DFT results

LaYAl2 (Amm2) (on the lattice of LaYGa2) was studied in r²SCAN (remark: doubtful: two programs disagree under PBEsol), where its mean distance from the Al site to its 2 nearest neighbours equals 2.600 Å.